Computed values

We ran r²SCAN on orthorhombic lanthanum gold oxide (La4Au2O) [No. 64] and found that its bare conduction-electron plasma energy Ep is 2.34 eV, its lowest bare plasma energy over all polarisations is 1.45 eV, its lowest plasmon frequency is 11.84 eV, its plasmonic quality factor −ε1/ε2 at 633 nm is 0.38, its solar energy absorption of an opaque layer is 43 % and its fraction of daylight transmitted by a 10-nm-thick film is 35 %.
When orthorhombic caesium selenide [No. 43] is calculated with r2SCAN+rVV10, the principal EFG component Vzz at the Cs site is -7.42 ×10²¹ V/m², the Cs quadrupolar asymmetry parameter ηQ is 0.98, the size of the Cs NMR quadrupolar coupling CQ is 0.615 MHz, the position of the highest-frequency peak in the cesium NQR spectrum is 0.118 MHz, the principal EFG component Vzz at the Se site is 2.27 ×10²¹ V/m² and the Se quadrupolar asymmetry parameter ηQ is 0.09.
When orthorhombic scandium palladium silicide (Sc5Pd4Si6) [No. 71] is calculated with r²SCAN (remark: metallic, and in good metals electrons carry most of the heat), the Wiedemann–Franz estimate of κe at T = 300 K is 14 W m⁻¹ K⁻¹, the bulk-to-shear modulus ratio is 1.77, the longitudinal acoustic velocity is 6.51 km s⁻¹, the S-wave velocity VS is 3.70 km s⁻¹, the vm is 4.11 km s⁻¹, the θD is 480 K and the minimum lattice contribution to the thermal conductivity is 1.2 W m⁻¹ K⁻¹.
When orthorhombic HfCoAl4 intermetallic [No. 51] is calculated with r²SCAN, the magnetic moment at the Hf site is 0.10 μB and the magnetic moment at the Co site is 0.28 μB.
We ran r²SCAN on orthorhombic AgAu5Zn2 intermetallic [No. 71] and found that its ε2 at 3 eV excluding the intraband (Drude) term is 6.6 and its ε2 at 5 eV excluding the intraband (Drude) term is 4.5.
We ran r2SCAN+rVV10 on monoclinic nickel(II) thiocyanate [No. 12] and found that its total magnetic moment per atom is 0.00 Bohr magnetons per atom.
We ran r²SCAN on monoclinic silver rhodium neptunium sulfide (Ag3Rh2NpS6) [No. 12] and found that its magnitude of the spin contribution to the neptunium magnetic moment in the presence of SOC is 3.21 μB.
We ran r²SCAN on Tb2Mg [I4/mmm] (remark: metallic, and in good metals electrons carry most of the heat) and found that its bulk-to-shear modulus ratio is 1.71, its longitudinal acoustic velocity is 3.22 km s⁻¹, its S-wave velocity VS is 1.85 km s⁻¹, its vm is 2.05 km s⁻¹, its θD is 198 K and its minimum lattice contribution to the thermal conductivity is 0.40 W m⁻¹ K⁻¹.
We ran r²SCAN on cubic molybdenum manganese cobalt boride (MoMnCo21B6) [No. 216] and found that its formation energy is -0.12 eV/atom.
We ran r²SCAN on orthorhombic SrAgZn2Al intermetallic [No. 44] and found that its colour parameter L* is 88, its a* value is -5, its CIE b* is 7 and its chroma (C*ab) is 9.
We ran r²SCAN on tetragonal MgVRu2 intermetallic [No. 123] (remark: metallic, and in good metals electrons carry most of the heat) and found that its Wiedemann–Franz estimate of κe at T = 300 K is 44 W m⁻¹ K⁻¹, its bulk-to-shear modulus ratio is 2.04, its longitudinal acoustic velocity is 6.03 km s⁻¹, its S-wave velocity VS is 3.29 km s⁻¹, its vm is 3.67 km s⁻¹, its θD is 452 K and its minimum lattice contribution to the thermal conductivity is 1.2 W m⁻¹ K⁻¹.
When tetragonal Ru4IrGa5 intermetallic [No. 123] is calculated with r²SCAN, the reflectance at 450 nm is 43 %, the reflectance at 550 nm is 36 %, the reflectance at 633 nm is 31 % and the reflectance at 650 nm is 32 %.
When Sc6PdAl5 [Cmmm] is calculated with r²SCAN, the bare plasma frequency ωpl is 2.64 eV, the RMS Fermi velocity is 2.90 ×10⁵ m/s, the bulk resistivity × electron mean free path is 22.7 ×10⁻¹⁶ Ω m², the minimum plasma energy ħω_p is 2.03 eV, the max. plasma freq. is 3.13 eV and the electrical resistivity times electron mean free path (ρ·λ) for transport along the best axis is 16.1 ×10⁻¹⁶ Ω m².
When hexagonal BaSr2Ga2Al3 intermetallic [No. 194] is calculated with r²SCAN (remark: metallic, and in good metals electrons carry most of the heat), the bulk-to-shear modulus ratio is 1.38, the longitudinal acoustic velocity is 4.52 km s⁻¹, the S-wave velocity VS is 2.74 km s⁻¹, the vm is 3.03 km s⁻¹, the θD is 304 K and the minimum lattice contribution to the thermal conductivity is 0.63 W m⁻¹ K⁻¹.
We ran r2SCAN+rVV10 on monoclinic SiTeSe [No. 12] and found that its bare plasma frequency ωpl is 3.74 eV, its RMS Fermi velocity is 6.77 ×10⁵ m/s, its bulk resistivity × electron mean free path is 30.8 ×10⁻¹⁶ Ω m², its minimum plasma energy ħω_p is 0.41 eV, its max. plasma freq. is 6.30 eV and its electrical resistivity times electron mean free path (ρ·λ) for transport along the best axis is 12.3 ×10⁻¹⁶ Ω m².
We ran r²SCAN on tetragonal Rh2TiAl intermetallic [No. 139] and found that its absorption cross section per unit volume of a small sphere in water from 400 to 700 nm is 9.5 μm²/μm³ and its absorption cross section per unit volume of a small sphere in water from 700 to 1350 nm is 5.2 μm²/μm³.
We ran r2SCAN+rVV10 shifted to the HSE06 gap on monoclinic rubidium indium sulfide (Rb3InS3) [No. 12] and found that its lowest photon energy with direct absorption coefficient α_dir ≥ 1 μm⁻¹ is 3.57 eV, its calculated blueshift of the absorption onset from the bandgap is 0.16 eV, its lowest photon energy with direct absorption coefficient α_dir ≥ 10 μm⁻¹ is 4.21 eV, its α at 589 nm (direct transitions only) is 0.00 per μm and its ideal solar cell efficiency for a 0.5 μm thick absorber with direct absorption only is 1.0 %.
When rhombohedral thallium neodymium thulium sulfide (Tl4Nd3TmS8) [No. 166] is calculated with r2SCAN+rVV10, the formation energy is -1.69 eV/atom.
We ran r2SCAN+U on monoclinic NiCuP2O7 [No. 5] and found that its principal EFG component Vzz at the Cu site is -21.7 ×10²¹ V/m², its Cu quadrupolar asymmetry parameter ηQ is 0.04, its size of the Cu NMR quadrupolar coupling CQ is 115 MHz, its position of the highest-frequency peak in the copper NQR spectrum is 57.6 MHz, its principal EFG component Vzz at the Ni site is 7.66 ×10²¹ V/m² and its Ni quadrupolar asymmetry parameter ηQ is 0.10.
We ran r²SCAN on trigonal gadolinium hafnium nitride (Gd2HfN3) [No. 164] and found that its orbital-resolved DOS at EF for Gd 5d (eV⁻¹ per Gd atom) is 0.25, its orbital-resolved DOS at EF for Gd 4f (eV⁻¹ per Gd atom) is 0.034, its orbital-resolved DOS at EF for Hf 5d (eV⁻¹ per Hf atom) is 0.30 and its orbital-resolved DOS at EF for N 2p (eV⁻¹ per N atom) is 0.058.
When AgAl8 [I4/mmm] is calculated with r²SCAN, the colour parameter L* is 94, the a* value is 0.00, the CIE b* is -1 and the chroma (C*ab) is 1.
When trigonal cesium lithium ruthenium iodide (Cs2LiRuI6) [No. 164] is calculated with HSE06, the calculated electronic band gap is 1.77 eV.
We ran r2SCAN+rVV10 on CaTmAgTe3 [P21/m] and found that its valence-band separation Ev1 − Ev2 is 0.11 eV.
We ran r²SCAN on Sr2Rh3AuSn4 [P-4m2] and found that its bulk resistivity times mean free path along the axis where the product is largest is 36.2 ×10⁻¹⁶ Ω m².